RPBE run on MgSiO3 (R3c) finished: computed band gap = 5.01 eV; vs experiment: MgSiO3 (enstatite, Pbca): band gap = 8.8 eV (300 K, normal-incidence specular reflectance)
PW91 run on HfWO5 (Pmn2_1), biaxial ε_∥ = +2%, (100) plane finished: computed band gap = 1.03 eV